amorphous InGaZnO4 (cooled at 270 K/ps), Ga atom (bonded to 4 O; 2.19 Å from the defect) at interstitial H (charge -1; as a hydroxyl; nearest metals Ga at 2.2 Å, In at 2.6 Å, In at 2.6 Å, Zn at 2.9 Å and In at 3.4 Å); HSE06 on r2SCAN geometries (remark: such values missed their lab check; a learned potential made the glass; it may ionize in a larger cell; metals trap two of the electrons, and in HSE06 such forms are almost never as stable as charge +1; the sign means little, as η is near 1); quadrupole coupling C_Q of ⁷¹Ga: -23.0 MHz